According to r²SCAN, beta-AuCd (remark: not checked against measurements; the lattice has imaginary phonons at 295 K in one or more functionals) has a ρ₀ × λ, isotropic constant electron mean free path of 9.30 ×10⁻¹⁶ Ω m². According to r²SCAN + SOC, CaPb (#123) (r2SCAN structure) (remark: the lattice has imaginary phonons at 295 K in one or more functionals) has a ρ₀λ product along a (constant mean free path approximation) of 13.3 ×10⁻¹⁶ Ω m², a product of bulk resistivity and electron mean free path for current along c, with constant mean free path of 44.1 ×10⁻¹⁶ Ω m² and a ratio λ/⟨σ⟩ of mean free path to direction-averaged conductivity (constant λ) of 17.3 ×10⁻¹⁶ Ω m². According to LAK, antiperovskite La3AlN (Pm-3m) (r2SCAN structure) (remark: without dispersion, so weakly bound layers or chains may lie too far apart) has a ρ₀ × λ, isotropic constant electron mean free path of 25.2 ×10⁻¹⁶ Ω m². At the PBEsol level, LuRhGe (#62) (r2SCAN structure, axes b < a < c) shows a ρ₀λ product along a (constant mean free path approximation) of 30.5 ×10⁻¹⁶ Ω m², a resistivity–mean free path product for transport along b, constant-λ approximation of 17.5 ×10⁻¹⁶ Ω m², a product of bulk resistivity and electron mean free path for current along c, with constant mean free path of 26.8 ×10⁻¹⁶ Ω m² and a ratio λ/⟨σ⟩ of mean free path to direction-averaged conductivity (constant λ) of 23.6 ×10⁻¹⁶ Ω m². At the HSE06 level, YCuSb<sub>2</sub> (#129) (r2SCAN structure) shows a ρ₀λ product along a (constant mean free path approximation) of 14.4 ×10⁻¹⁶ Ω m², a product of bulk resistivity and electron mean free path for current along c, with constant mean free path of 56.9 ×10⁻¹⁶ Ω m² and a ratio λ/⟨σ⟩ of mean free path to direction-averaged conductivity (constant λ) of 19.2 ×10⁻¹⁶ Ω m². At the HSE06 level, YRh5 (P6/mmm) (remark: not checked against measurements; the lattice has imaginary phonons at 295 K in one or more functionals) shows a ρ₀λ product along a (constant mean free path approximation) of 9.14 ×10⁻¹⁶ Ω m², a product of bulk resistivity and electron mean free path for current along c, with constant mean free path of 5.10 ×10⁻¹⁶ Ω m² and a direction-averaged ρ₀λ product (constant mean free path approximation) of 7.23 ×10⁻¹⁶ Ω m². At the r²SCAN level, alpha-titanium (r2SCAN structure) (remark: the lattice has imaginary phonons at 295 K in one or more functionals) shows a ρ₀λ product along a (constant mean free path approximation) of 12.9 ×10⁻¹⁶ Ω m², a product of bulk resistivity and electron mean free path for current along c, with constant mean free path of 10.4 ×10⁻¹⁶ Ω m² and a ratio λ/⟨σ⟩ of mean free path to direction-averaged conductivity (constant λ) of 11.9 ×10⁻¹⁶ Ω m². According to HSE06, Heusler Au<sub>2</sub>ScAl (remark: not checked against measurements; the lattice has imaginary phonons at 295 K in one or more functionals) has a ρ₀ × λ, isotropic constant electron mean free path of 10.7 ×10⁻¹⁶ Ω m². According to r²SCAN, L12 lanthanum tristannide (#221) (remark: not checked against measurements; the lattice has imaginary phonons at 295 K in one or more functionals) has a ρ₀ × λ, isotropic constant electron mean free path of 9.55 ×10⁻¹⁶ Ω m². At the PBEsol level, LuCd<sub>3</sub> (#63) (r2SCAN structure, axes c < a < b) shows a ρ₀λ product along a (constant mean free path approximation) of 21.8 ×10⁻¹⁶ Ω m², a resistivity–mean free path product for transport along b, constant-λ approximation of 16.8 ×10⁻¹⁶ Ω m², a product of bulk resistivity and electron mean free path for current along c, with constant mean free path of 11.3 ×10⁻¹⁶ Ω m² and a ratio λ/⟨σ⟩ of mean free path to direction-averaged conductivity (constant λ) of 15.5 ×10⁻¹⁶ Ω m². According to HSE06, Sc<sub>3</sub>Cu<sub>4</sub>Si<sub>4</sub> (#71) (r2SCAN structure, axes a < b < c) has a ρ₀λ product along a (constant mean free path approximation) of 21.5 ×10⁻¹⁶ Ω m², a resistivity–mean free path product for transport along b, constant-λ approximation of 25.7 ×10⁻¹⁶ Ω m², a product of bulk resistivity and electron mean free path for current along c, with constant mean free path of 51.9 ×10⁻¹⁶ Ω m² and a ratio λ/⟨σ⟩ of mean free path to direction-averaged conductivity (constant λ) of 28.6 ×10⁻¹⁶ Ω m². At the PBEsol level, La<sub>5</sub>Ni<sub>6</sub>In<sub>11</sub> (#65) (r2SCAN structure, axes c < a < b) shows a ρ₀λ product along a (constant mean free path approximation) of 66.3 ×10⁻¹⁶ Ω m², a resistivity–mean free path product for transport along b, constant-λ approximation of 66.5 ×10⁻¹⁶ Ω m², a product of bulk resistivity and electron mean free path for current along c, with constant mean free path of 21.3 ×10⁻¹⁶ Ω m² and a ratio λ/⟨σ⟩ of mean free path to direction-averaged conductivity (constant λ) of 39.0 ×10⁻¹⁶ Ω m². At the LAK level, A15 V<sub>3</sub>Sb (r2SCAN structure) shows a ρ₀ × λ, isotropic constant electron mean free path of 34.2 ×10⁻¹⁶ Ω m². According to LAK, CaCu<sub>5</sub> (#191) (remark: not checked against measurements) has a ρ₀λ product along a (constant mean free path approximation) of 12.1 ×10⁻¹⁶ Ω m², a product of bulk resistivity and electron mean free path for current along c, with constant mean free path of 6.73 ×10⁻¹⁶ Ω m² and a direction-averaged ρ₀λ product (constant mean free path approximation) of 9.58 ×10⁻¹⁶ Ω m². According to r²SCAN + SOC, Zr2NiP2 (P63/mmc) (r2SCAN structure) has a ρ₀λ product along a (constant mean free path approximation) of 42.9 ×10⁻¹⁶ Ω m², a product of bulk resistivity and electron mean free path for current along c, with constant mean free path of 50.0 ×10⁻¹⁶ Ω m² and a ratio λ/⟨σ⟩ of mean free path to direction-averaged conductivity (constant λ) of 45.0 ×10⁻¹⁶ Ω m². According to HSE06, beta-yttrium trialuminide (r2SCAN structure) has a ρ₀λ product along a (constant mean free path approximation) of 20.2 ×10⁻¹⁶ Ω m², a product of bulk resistivity and electron mean free path for current along c, with constant mean free path of 18.0 ×10⁻¹⁶ Ω m² and a ratio λ/⟨σ⟩ of mean free path to direction-averaged conductivity (constant λ) of 19.4 ×10⁻¹⁶ Ω m². According to r²SCAN, NiSbS (P213) (r2SCAN structure) has a ρ₀ × λ, isotropic constant electron mean free path of 28.7 ×10⁻¹⁶ Ω m². At the LAK level, NaTl-type LiZn (#227) (remark: not checked against measurements) shows a ρ₀ × λ, isotropic constant electron mean free path of 8.42 ×10⁻¹⁶ Ω m². According to HSE06, Heusler Rh<sub>2</sub>CuSn (remark: not checked against measurements) has a ρ₀ × λ, isotropic constant electron mean free path of 13.1 ×10⁻¹⁶ Ω m². At the LAK level, Rb<sub>3</sub>Cu<sub>8</sub>S<sub>6</sub> (#12) (r2SCAN structure, axes b < c < a) shows a ratio λ/⟨σ⟩ of mean free path to direction-averaged conductivity (constant λ) of 51.6 ×10⁻¹⁶ Ω m². According to r²SCAN + SOC, Y4C5 (Pbam) (r2SCAN structure, axes c < a < b) has a ρ₀λ product along a (constant mean free path approximation) of 26.4 ×10⁻¹⁶ Ω m², a resistivity–mean free path product for transport along b, constant-λ approximation of 23.9 ×10⁻¹⁶ Ω m², a product of bulk resistivity and electron mean free path for current along c, with constant mean free path of 16.3 ×10⁻¹⁶ Ω m² and a ratio λ/⟨σ⟩ of mean free path to direction-averaged conductivity (constant λ) of 21.3 ×10⁻¹⁶ Ω m². According to LAK, Ti<sub>3</sub>AlC (#221) (r2SCAN structure) (remark: the lattice has imaginary phonons at 295 K in one or more functionals) has a ρ₀ × λ, isotropic constant electron mean free path of 16.5 ×10⁻¹⁶ Ω m². At the LAK level, Na2CdSn (P63/mmc) (r2SCAN structure) (remark: its Fermi surface is small, so slight doping could change this greatly) shows a ρ₀λ product along a (constant mean free path approximation) of 265 ×10⁻¹⁶ Ω m², a product of bulk resistivity and electron mean free path for current along c, with constant mean free path of 1090 ×10⁻¹⁶ Ω m² and a ratio λ/⟨σ⟩ of mean free path to direction-averaged conductivity (constant λ) of 355 ×10⁻¹⁶ Ω m². At the LAK level, La<sub>2</sub>Ni<sub>5</sub>C<sub>3</sub> (#127) (r2SCAN structure) shows a ρ₀λ product along a (constant mean free path approximation) of 91.9 ×10⁻¹⁶ Ω m², a product of bulk resistivity and electron mean free path for current along c, with constant mean free path of 75.8 ×10⁻¹⁶ Ω m² and a ratio λ/⟨σ⟩ of mean free path to direction-averaged conductivity (constant λ) of 85.8 ×10⁻¹⁶ Ω m².